## PtCu2Zn (P4/mmm)
DFT (r2SCAN) results
crystal density: 12.50 g cm⁻³
formation energy ΔEcp relative to the most competing phases: -17 meV/atom
E_coh: 4.07 eV per atom
total DOS at the Fermi energy: 0.19 per eV per atom

## Al2TeSe2 (Cc)
DFT (r2SCAN) results
cell volume per atom: 27.5 Å3/atom

## NaV4O8 (Cm)
hybrid DFT (HSE06) results
largest atom-resolved magnetic moment: 1.48 μB
saturation magnetization: 0.41 T
magnetic energy difference ΔE = E_other − EFM (lowest-energy other order): 1 meV per magnetic atom

## Ag3BiSe3 (R3c), (10-11) facet
r2SCAN+rVV10 results
surface energy: 0.44 J/m²

## CaIr4Zn8 (I4/mmm)
DFT (r2SCAN) results
cell volume per atom: 15.7 Å3/atom

## BaSn3O4 (P-62c), Ga_{i}
the study of a defect (r2SCAN, against HSE06's band edges) results
mid-gap defect formation energy in the most favourable chemical-potential limit: 2.68 eV
midgap interstitial formation energy E_form relative to the elemental phase: 1.61 eV

## Li2Sn2S3 (C2/m)
G0W0@r2SCAN (with r2SCAN's spin-orbit coupling added) results
calculated minimum direct band gap (G0W0+SOC): 1.30 eV
calculated difference between the direct and fundamental band gaps (G0W0+SOC): 0.33 eV

## ZnAlAsSe (Pmn2_1)
HSE06 with spin-orbit coupling where it matters, averaged at 300 K, over all directions results
avg. mh* at the HSE06 level: 0.48 mₑ

## HfCuGa (P6_3/mmc), (10-12) facet
DFT (r2SCAN) results
workfunction: 4.09 eV

## AgPS (Pnma)
DFT (r2SCAN) results
B0: 60 GPa

## Ag2ZnSnTe4 (I-4)
DFT (r2SCAN) results
heat of formation: -0.28 eV per atom

## Zr3TiO8 (I-42m), interstitial N
the study of a defect (r2SCAN, against HSE06's band edges) results
mid-gap defect formation energy in the most favourable chemical-potential limit: 5.31 eV
midgap interstitial formation energy E_form relative to the elemental phase: 4.28 eV

## Ga2AsSe (P4/mmm), (101) surface
DFT (r2SCAN) results
surface energy: 0.23 J/m²

## L12 Pt3Cu (Pm-3m)
r2SCAN+rVV10 results
heat of formation: -0.13 eV per atom

## Ag2ZnIn2S5 (C2221)
hybrid DFT (HSE06) results
calculated lowest direct bandgap: 1.73 eV

## lanthanum oxytelluride (I4/mmm), V_{La}⁰
DFT (r2SCAN) results
vacancy-induced Δμ_tot: 3 μB

## Ag24BiO4(PO4)7 (I23)
r2SCANh results
crystal density: 6.61 g cm⁻³
formation energy ΔEcp relative to the most competing phases: 26 meV/atom

## α-yttrium, spin-unpolarized
r2SCAN+rVV10 results
crystal density: 4.47 g cm⁻³
E_coh: 4.30 eV per atom
total DOS at the Fermi energy: 1.786 per eV per atom
experiment: Y (P63/mmc): cohesive energy = 4.47 eV per atom (heat of atomization); Y (hcp, P63/mmc): density = 4.478 g/cm³ (298 K)

## Cu4HfTe4 (I-42m), V_{Cu}⁰, Cu-rich conditions
r2SCAN+rVV10 results
defect formation energy: 0.25 eV

## Pb2Cu4CdZnS8 (P-42m)
DFT (r2SCAN) results
magnetization M: 0.00 μ_B/atom

## Ca2Ti3O8 (C2/m)
r2SCAN, harmonic results
lowest optical phonon frequency ω_opt(Γ) in r2SCAN (< 0 if imaginary): 83 cm-1
ω_max(Γ) (r2SCAN, no LO-TO splitting): 698 cm-1
softest cell-doubling zone-boundary phonon in r2SCAN (imaginary frequencies given as negative): 66 cm-1
frequency of the most unstable phonon mode from r2SCAN (negative, or 0 if all modes are stable): 0 cm-1
ω_max (r2SCAN): 756 cm-1
mode-averaged phonon frequency ω_avg from the r2SCAN meta-GGA: 371 cm-1

## Zr16CrAs15 (Im-3m)
DFT (r2SCAN) results
magnetization M: 0.00 μ_B/atom

## BaRuGa3 (Pm-3m), (110) surface
DFT-PBEsol results
surface energy: 1.25 J/m²

## Cu2HgIn2S5 (C222_1)
the study of doping limits (r2SCAN+rVV10, against HSE06's band edges) results
p-type Fermi level limit above Ev: 0.32 eV
upper limit of the Fermi level under n-type doping, measured down from the CBM: 0.26 eV
lower of the n-type and p-type doping limits: 0.26 eV